Within RPBE//rev-vdW-DF2, the reaction SiH3N(CH3)2* → SiH2N(CH3)2* + H* on Si-terminated IrSi(011) (axes b < a < c) precovered with 3.8 PF3 per nm² (1.57 nm² surface supercell) (remark: the layer rearranges into a higher form than its reference, and a lower one may exist; the clean surface's value is doubtful) is found to have a change in apparent activation energy relative to the clean surface, both measured from the gas phase of 1.70 eV.
An O atom (bonded to 2 Ga and 1 Zn; 3.70 Å from the defect) at an O vacancy holding two H (charge +2; as one H on metal and a hydroxyl; the missing O was bonded to 3 Ga; nearest metals Ga at 1.6 Å, Ga at 2.6 Å, Ga at 3.0 Å, Ga at 3.3 Å and Ga at 3.3 Å) in amorphous Ga-Zn mixed oxide with a molar Ga-to-Zn ratio of 5:1 was studied in DFT (r2SCAN) (remark: not checked against measurements; a learned potential made the glass; without the cell's charged background, about 0.2 eV higher per unit of positive charge; with the core hole its sign may differ), where its initial-state ΔBE(O 1s) vs. the O mean in the defect-free film equals 0.47 eV and its O 1s binding energy shift without final-state effects, relative to the same atom in the absence of the defect equals 0.20 eV.
Within hybrid DFT (HSE06), Mn on Ti's site in anatase TiO2 (I41/amd) (charge +1, spin 2, about Cs symmetry, nucleus: O with 1 Mn at 1.84 Å and 2 Ti at 1.95 to 1.99 Å, 1.84 Å from the atom with the most spin) (remark: a lower, rearranged state exists; a state with opposed spins is lower; the ground state is unsure) is found to have a ¹⁷O HFC principal value Aii (lowest in magnitude) of -0.49 MHz, a principal component of A(¹⁷O) with the second-largest magnitude of -1.53 MHz, a principal component of A(¹⁷O) with the largest absolute value of 7.83 MHz and a core-polarization contribution to the ¹⁷O isotropic hyperfine coupling constant of 0.24 MHz.
the reactant complex of the gas-phase protolysis MoH2(EtCp)2 + CH3OH → MoH2(CH3O)(EtCp) + EtCpH (singlet; EtCpH: 1-ethylcyclopentadiene) was studied in ωB97X-D3(BJ), where its ΔS(298 K, 1 bar) relative to separated reactants equals -145.6 J/(mol K) and its overall charge on the first reactant's atoms by Hirshfeld (stockholder) partitioning equals 0.08 e.
Within r2SCAN on r2SCAN+rVV10 geometries, the reaction Al-O + H2 → Al-H + H-O of one molecule with one Al-O bond in amorphous phase of Zr2Al2O7 (single typical site, bond length 1.73 Å, target Al coordination: 4 O, leaving O coordination: 2 Al and 1 Zr, angles to the bond at O: 117°, 130°) (remark: barely checked against measurements; a learned potential made the glass; other bonds change too; probably about 0.2 eV too low, to judge by coupled cluster on molecules; the search is unsure in glasses with a metal; the attacked bond doesn't fully break) is found to have a ΔE‡ (relative to the separated gas molecule and glass) of 2.38 eV.
Within DFT (r2SCAN), a Zn atom (bonded to 3 O; to 4 O without the defect; 1.85 Å from the defect) at an O vacancy with one H 2.3 Å away (charge -1; as H on metal; the missing O was bonded to 1 In and 3 Zn; the metals nearest to the vacant site are In at 1.5 Å, Zn at 1.7 Å, Zn at 1.9 Å, Zn at 2.4 Å and Zn at 3.4 Å) in amorphous In-Zn mixed oxide with a molar In-to-Zn ratio of 1:1 (remark: not checked against measurements; a learned potential made the glass; it may ionize in a larger cell; metals trap two of the electrons, and in HSE06 such forms are almost never as stable as charge +1; without the cell's charged background, about 0.2 eV higher per unit of positive charge; with the core hole its sign may differ) is found to have an initial-state ΔBE(Zn 1s) vs. the Zn mean in the defect-free film of 0.73 eV and a Zn 1s binding energy shift without final-state effects, relative to the same atom in the absence of the defect of 0.76 eV.
the first transition state (TS1) in the aqueous reaction of H2O with GeH2(OH)-SGeH3 (GeS2 model cluster, Ge-S bond cleavage) (3 further explicit waters, in pure water, associative path; at this point: Ge-O forms and 2 H transfers) was studied in ωB97M-V/SMD//B3LYP-D4, where its Wiberg bond order (WBO) of the germanium–sulfur bond to the leaving group equals 0.56, its intrinsic atomic orbital (IAO) charge on the Ge center equals 0.99 e, its IAO charge on the leaving S equals -0.67 e and its forming-bond Ge–O Wiberg index equals 0.49.
Within r2SCAN ΔSCF on r2SCAN+rVV10 geometries, an N atom (bonded to 2 C, and to La of the surface) of intact adsorbed pyridine on hydroxylated hexagonal La2O3(0001) surface at a coverage of 10.0 OH nm⁻² (surface coverage 0.83 nm⁻²) (remark: not checked against measurements; one of several forms of this termination; the surface is metastable, as it has a lower form; a little less sure, as it converged slowly) is found to have a CLS of N 1s relative to N bonded to 2 C in pyridine vapour of -0.86 eV and a final-state (screening) part of the N 1s shift (relative to N bonded to 2 C in gaseous pyridine) of -1.31 eV.
a free-standing (-111) film of 6 cation layers cut from monoclinic (P21/c) Hf0.5Zr0.5O2 (Hf and Zr in alternate planes, bare, doped with 1 Ca for Hf and 1 O vacancy per 44 Å² cell, dopants in the second cation layer) was studied in one-shot HSE06 on r2SCAN+rVV10 orbitals and geometries (remark: not checked against measurements; includes a move of the O vacancy to the surface; the k-mesh can miss a band edge), where its IP (surface near the dopants) equals 6.84 eV, its E_vac − E_VBM at the far surface equals 7.58 eV, its χ (dopant-side surface) equals 1.84 eV, its χ (surface far from the dopants) equals 2.58 eV and its calculated VBM–CBM gap (counting any surface states) equals 5.00 eV.
Within PBEsol ΔSCF on r2SCAN+rVV10 geometries, an F atom (bonded to B; F-B 1.34 Å) of intact adsorbed BF3 on clean GaAs(110) (surface coverage 0.74 nm⁻²) (remark: its lab check passed, but had no case like this) is found to have a binding energy Eb of the fluorine 1s level with respect to the vacuum level of the surface without adsorbates (calibrated to one measured line) of 690.92 eV.
Within r2SCAN ΔSCF, a Ga atom (with a share of the trapped electrons; neighbours O at 1.95, 1.97 and 1.98 Å; nearest metal Ga at 2.47 Å; 2.58 Å from the defect) at interstitial H (charge -1; as a hydroxyl; nearest metals Ga at 2.4 Å, Ga at 2.4 Å, Ga at 2.6 Å, Ga at 2.6 Å and Ga at 2.6 Å) in Ga2O3 (amorphous) (remark: not checked against measurements; a learned potential made the glass; metals trap two of the electrons; includes a lasting rearrangement of the glass; without the cell's charged background, about 0.2 eV higher per unit of positive charge) is found to have a Ga 2p chemical shift in binding energy, referenced to the average of all Ga sites in the defect-free film of -0.44 eV.
Within rev-vdW-DF2, a bilayer of GaSe-type GaInS2 (S-Ga-In-S from the bottom) on SnSe2 in AbC BccB stacking (sites lettered from the bottom, anions in capitals, strained to a common lattice) (remark: not checked against measurements) is found to have a Δφ (electrostatic potential in vacuum, above minus below) of -236.7 mV, an ω_shear (rigid layers) of 14.3 cm-1 and a rigid-layer compressional mode frequency of 27.5 cm-1.